DFT results

Within rev-vdW-DF2//r²SCAN+rVV10, the reaction HfCl4 → HfCl3* + Cl* (dissociative adsorption) on TiO2 (anatase, clean (101) surface) (1.16 nm² cell) (remark: r2SCAN+rVV10 missed its lab check on barriers; a higher saddle may lie on the way) is found to have an activation barrier (from the adsorbed state) of 0.84 eV, a transition-state energy (relative to the separated reactants) of -1.25 eV and a reverse barrier of 0.28 eV.